At the RPA@r2SCAN level, Si2PN (space group P2/m) shows an energy of mixing from SiN and SiP in the Pnnm structure of 259.1 meV/atom.
At the DFT (PBEsol) level, monoclinic NP₇Si₈ (space group Cm) (remark: doubtful: the cell and its end members may not have kept one structure) shows an energy of mixing from SiN and SiP in the Pnnm structure of 65.30 meV/atom.